Pb₂HfTiO₆ (Amm2, #38) was studied in DFT-PBEsol, where its lowest optical-branch frequency at the BZ center (negative for an imaginary mode) equals -71.04 cm⁻¹, its average high-frequency dielectric constant equals 6.704 and its static refractive index n(0) averaged over directions equals 2.589.